With rev-vdW-DF2, we obtain for solid Ga(C8H11N2)2(Me) (C8H11N2 has SMILES CC(C)N=Cc1ccc[n-]1) (molecular crystal, space group P21/c, 8 formula units per primitive cell, hypothetical packing copied from the Al analogue) a mean distance between bonded gallium and nitrogen atoms of 2.081 Å, a mean distance between bonded gallium and carbon atoms of 1.976 Å, a shortest C···H contact between neighbouring molecules of 2.61 Å, a smallest intermolecular H–H separation of 2.07 Å, a shortest N···H contact between neighbouring molecules of 2.83 Å and a shortest Ga···C contact between neighbouring molecules of 4.17 Å.